DFT results

21H-SiC (space group P3m1) (-1% biaxial strain in the (0001) plane) was studied in DFT (r2SCAN), where its calculated band gap Eg equals 1.93 eV. When unstrained SiC (4H, P63mc) is measured, the band gap is 3.2 eV (indirect).

SrZnSi (space group P-6m2) was studied in WC, where its calculated band gap Eg equals 0.00 eV.